First-principles data

Q: What does HSE give for a neutral Cu vacancy in CuIn2 [I41/acd] (24-atom cell)?
A: The density of states within about 0.4 eV of the Fermi level is 0.284 states/eV per atom.

Task: estimate the GGA-PBEsol result for Cr replacing Ti (site 1 of 2) in HfTi2NbN4 [No. 99] (substituted fraction x = 1/8).
Answer: substitution energy 3.1 eV

Task: estimate the DFT-LDA result for Ag substituting for Mg in MgLaCuGa [F-43m] (1 in 8).
Answer: density of states within about 0.4 eV of the Fermi level 0.407 states/eV per atom

Task: estimate the r²SCAN result for a neutral Li-on-Na antisite in K2NaLiTe2 [No. 115] (periodic cell with 48 atoms).
Answer: mean outward shift of the defect site's first shell of neighbours -0.135 Å and largest shift of a host atom 0.137 Å

Task: estimate the HSE result for a (001) film of NbNi3 (about 14 Å thick, with Sn for the outermost Nb).
Answer: calculated band gap 0.0 eV

Task: estimate the r²SCAN result for a neutral F vacancy in a sheet of CuF3 (32-atom cell, F-rich) (remark: doubtful: two programs disagree under PBEsol).
Answer: formation energy 2.0 eV

Q: What does WC give for a (110) slab of AuInSb [No. 216] (film thickness 4.7 Å)?
A: The work function is 4.4 eV.

Task: estimate the r²SCAN result for the (110) surface of MgRuRhSi [F-43m] (10.5 Å film).
Answer: work function 4.3 eV

Task: estimate the r²SCAN result for a neutral O vacancy (next to 2 Hf) in Ba3Hf2VO9 [P-3m1] (30-atom cell).
Answer: mean outward shift of the defect site's first shell of neighbours 0.131 Å and largest shift of a host atom 0.145 Å

Q: What does mBEEF give for a neutral Al-on-In antisite in MgInAl [No. 129] (periodic cell with 54 atoms) (remark: doubtful)?
A: The density of states within about 0.4 eV of the Fermi level is 0.450 states/eV per atom.

Q: What does optPBE-vdW give for Mn substituting for Zr (12-fold site) in Zr5Te4 [I4/m] (1 in 15) (remark: doubtful: it includes the strain energy of another functional's geometry)?
A: The substitution energy is 1.3 eV.

Q: What does GGA-PBEsol give for a (100) slab of potassium aurate [No. 63] (film thickness 4.3 Å)?
A: The surface energy is 0.2 J/m².